At the PBEsol + SOC level, NiAs-type RhBi shows a resistivity at 300 K (a) of 28 μΩ cm and a resistivity at 300 K (c) of 43 μΩ cm.
According to r²SCAN, Hf$_{2}$Ga in I4/mcm has a resistivity at 300 K (a) of 57 μΩ cm and a resistivity at 300 K (c) of 22 μΩ cm.
According to r²SCAN, ZrAl3-type MgPd$_{3}$ has a resistivity at 300 K (a) of 15 μΩ cm and a resistivity at 300 K (c) of 29 μΩ cm.
At the r²SCAN level, HoZn$_{2}$ in Imma shows a resistivity at 300 K (a) of 24 μΩ cm, a resistivity at 300 K (b) of 34 μΩ cm and a resistivity at 300 K (c) of 38 μΩ cm.
At the r²SCAN level, CaLaAgSi$_{3}$ in Fmmm shows a resistivity at 300 K (a) of 58 μΩ cm, a resistivity at 300 K (b) of 120 μΩ cm and a resistivity at 300 K (c) of 43 μΩ cm.
At the r²SCAN level, Th2Pd in I4/mcm shows a resistivity at 300 K (a) of 51 μΩ cm and a resistivity at 300 K (c) of 50 μΩ cm.
At the PBEsol + SOC level, ScZnSn in P6$_{3}$/mmc shows a resistivity at 300 K (a) of 21 μΩ cm and a resistivity at 300 K (c) of 26 μΩ cm.
According to PBEsol + SOC, PtAuAl$_{4}$ in P4/mmm has a resistivity at 300 K (a) of 7.6 μΩ cm and a resistivity at 300 K (c) of 8.6 μΩ cm.
According to r²SCAN, Sc$_{2}$Rh$_{5}$SiB$_{2}$ in P4/mbm has a resistivity at 300 K (a) of 160 μΩ cm and a resistivity at 300 K (c) of 10 μΩ cm.
According to r²SCAN, V$_{2}$CP MAX phase in P6$_{3}$/mmc has a resistivity at 300 K (a) of 22 μΩ cm and a resistivity at 300 K (c) of 15 μΩ cm.
According to r²SCAN, Mg$_{2}$Ni$_{3}$Si Laves phase has a resistivity at 300 K (a) of 24 μΩ cm and a resistivity at 300 K (c) of 6.9 μΩ cm.
According to GGA-PBEsol, EuZn in Pm$\bar{3}$m has a resistivity at 300 K (a) of 20 μΩ cm, a resistivity at 300 K (b) of 25 μΩ cm and a resistivity at 300 K (c) of 25 μΩ cm.
According to GGA-PBEsol, YRh$_{4}$Ge$_{2}$ in Pnma has a resistivity at 300 K (a) of 130 μΩ cm, a resistivity at 300 K (b) of 43 μΩ cm and a resistivity at 300 K (c) of 110 μΩ cm.
At the r²SCAN level, Sc$_{2}$Rh$_{4}$InGa in P4/mmm shows a resistivity at 300 K (a) of 9.4 μΩ cm and a resistivity at 300 K (c) of 8.8 μΩ cm.
At the r²SCAN level, Ca2CuAl3 in P63/mmc shows a resistivity at 300 K (a) of 19 μΩ cm and a resistivity at 300 K (c) of 30 μΩ cm.
According to r²SCAN, Co$_{2}$Al$_{2}$Si in P$\bar{3}$m1 has a resistivity at 300 K (a) of 10 μΩ cm and a resistivity at 300 K (c) of 16 μΩ cm.
At the r²SCAN level, Y4GaGe3 in Pmm2 shows a resistivity at 300 K (a) of 16 μΩ cm, a resistivity at 300 K (b) of 100 μΩ cm and a resistivity at 300 K (c) of 53 μΩ cm.
At the GGA-PBEsol level, NiPd in C2/m shows a resistivity at 300 K (a) of 3.5 μΩ cm, a resistivity at 300 K (b) of 2.5 μΩ cm and a resistivity at 300 K (c) of 3.0 μΩ cm.
According to r²SCAN, Ir2ZnB2 in No. 139 has a resistivity at 300 K (a) of 7.3 μΩ cm and a resistivity at 300 K (c) of 87 μΩ cm.
According to r²SCAN, ZrAl3-type Pd3In in I4/mmm has a resistivity at 300 K (a) of 8.3 μΩ cm and a resistivity at 300 K (c) of 9.4 μΩ cm.
According to r²SCAN, Y$_{3}$Ru in Pnma has a resistivity at 300 K (a) of 150 μΩ cm, a resistivity at 300 K (b) of 120 μΩ cm and a resistivity at 300 K (c) of 130 μΩ cm.
According to GGA-PBEsol, EuPb3 in Pm-3m has a resistivity at 300 K (a) of 19 μΩ cm and a resistivity at 300 K (c) of 21 μΩ cm.
According to PBEsol + SOC, BaZnSn in P6$_{3}$/mmc has a resistivity at 300 K (a) of 55 μΩ cm and a resistivity at 300 K (c) of 200 μΩ cm.
At the GGA-PBEsol level, Fe$_{6}$AlGe in P4/mmm shows a resistivity at 300 K (a) of 18 μΩ cm and a resistivity at 300 K (c) of 18 μΩ cm.